Computed values

Σ21 (4-21)[11-2] symmetric tilt grain boundary in rock-salt TaC by r2SCAN meta-GGA (remark: not checked against measurements) → ideal work of separation 3.36 J m⁻²
the (401)[010] symmetric tilt grain boundary in rutile TiO2 by r2SCAN meta-GGA (remark: not checked against measurements; may depend on the cell's size; a lower structure may exist; the cut leaves faces that lie above the crystal's plain ones; the boundary is a wide layer) → ideal work of separation 1.38 J m⁻²
the Σ43 (335)[1-10] symmetric tilt grain boundary in fcc Rh by r2SCAN meta-GGA (remark: not checked against measurements; a lower structure may exist; may depend on the cell's size) → ideal work of separation 3.88 J m⁻²
Σ9 (110) twist grain boundary in fcc Ir by r2SCAN meta-GGA (remark: not checked against measurements; the cut leaves faces that lie above the crystal's plain ones) → ideal work of separation 4.54 J m⁻²
Σ15 (5-12)[11-2] symmetric tilt grain boundary in fluorite CoSi2 by r2SCAN meta-GGA (remark: not checked against measurements; may include another fault beside the boundary; a lower structure may exist) → ideal work of separation 2.82 J m⁻²
Σ3 (111)[1-10] symmetric tilt grain boundary in bcc W by r2SCAN meta-GGA (remark: not checked against measurements) → ideal work of separation 5.09 J m⁻²
the Σ13 (320)[001] symmetric tilt grain boundary in rock-salt MgO by DFT (PBEsol) (remark: not checked against measurements) → ideal work of separation 1.49 J m⁻²
Σ61 (954)[-111] symmetric tilt grain boundary in fcc Cu by RPBE (remark: not checked against measurements; a lower structure may exist) → ideal work of separation 1.92 J m⁻²
CsCl-structured NiAl(110) on both sides of 12.1 N atoms per square nanometre, sequence from the lowest layer up, close-packed atomic rows parallel to each other by r2SCAN meta-GGA (remark: this method missed its lab check; an idealized interface; the parted faces rebuild; it has moments that may be an artifact; a lower structure may exist) → interface-stack work of separation, weakest plane 2.40 J m⁻²
Σ39 (111) twist grain boundary in fcc Al by r2SCAN meta-GGA (remark: not checked against measurements) → ideal work of separation 1.52 J m⁻²
(338)[11̄0] symmetric tilt boundary of C11b-WSi₂ by RPBE (remark: not checked against measurements; a lower structure may exist) → ideal work of separation 2.81 J m⁻²
contact between two (001) faces of ZrSi₂ in the C49 structure with 7.3 chlorine atoms per square nanometer in between, sequence from the lowest layer up, close-packed atomic rows parallel to each other by r2SCAN meta-GGA (remark: this method missed its lab check; an idealized interface; the parted faces rebuild; a lower structure may exist) → interface-stack work of separation, weakest plane 0.45 J m⁻²
Σ59 (553)[1-10] symmetric tilt grain boundary in diamond-cubic Si by r2SCAN meta-GGA (remark: not checked against measurements; may depend on the cell's size) → ideal work of separation 2.89 J m⁻²
Σ15 (5-12)[11-2] symmetric tilt grain boundary in CsCl-type IrAl by DFT (PBEsol) (remark: not checked against measurements) → ideal work of separation 3.76 J m⁻²
CsCl-structured RuAl(110) on both sides of 7.9 N atoms per square nanometre, sequence from the lowest layer up, close-packed atomic rows parallel to each other by RPBE (remark: the same calculation in r2SCAN missed its lab check; an idealized interface; a lower structure may exist) → interface-stack work of separation, weakest plane 2.12 J m⁻²
Σ41 (540)[001] symmetric tilt grain boundary in bcc Mo by r2SCAN meta-GGA (remark: not checked against measurements) → ideal work of separation 4.93 J m⁻²